{"compound": "CuTe", "system": "As substituting for Te in a sheet, 1 in 16", "method": "PBEsol", "remark": "doubtful", "vacuum work function [eV]": 4.46}